[r2SCAN] LuNi2B2C in I4/mmm, (100) surface, 6.9 Å film: density of states N(E) averaged over approximately EF ± 0.2 eV = 0.463 states/eV per atom
[PBEsol] Al₂CuPt in P2₁, No. 4: density of states N(E) averaged over approximately EF ± 0.2 eV = 0.256 states/eV per atom
[RPBE] B20 MnSi in P213, (001) surface, 4.5 Å film: density of states N(E) averaged over approximately EF ± 0.2 eV = 0.609 states/eV per atom, spin polarisation of the electronic states near the Fermi level = -19.79 %, largest local spin magnetic moment μ_spin = 2.994 Bohr magnetons
[PBE] D022 VAl3 in I4/mmm (remark: doubtful): density of states N(E) averaged over approximately EF ± 0.2 eV = 0.210 states/eV per atom